Simulation summary

compound, space group, method, result
ordered Hf0.5Zr0.5Ge2, Amm2, r²SCAN, shortest Ge–Ge distance 2.58 Å; Hf–Ge nearest-neighbor distance 2.76 Å; Zr–Ge nearest-neighbor distance 2.78 Å
C5H3ClN2O2, P2_1/c, r2SCAN+rVV10, C–H nearest-neighbor distance 1.08 Å; O–N nearest-neighbor distance 1.22 Å; C–N nearest-neighbor distance 1.32 Å; shortest C–C distance 1.38 Å; C–Cl nearest-neighbor distance 1.73 Å